## Ni(Me-amd)2 + NH₃ thermal ALD process for Ni on Ni(111), doses: 10 Pa for 2 s then 100 Pa for 10 s, with 5 s purges, Me-amd: N,N'-dimethylacetamidinate
a mean-field microkinetic model on rev-vdW-DF2 (worse than guessing on published processes) results
remark: this model missed its lab check; the model has no sink for the precursor's carbon, so any that stays limits growth; saturation is unsure, as dense layers rebuild the surface; self-limited growth, with solid C favoured
net Ni growth per cycle (300 °C): 1.1 atoms/nm²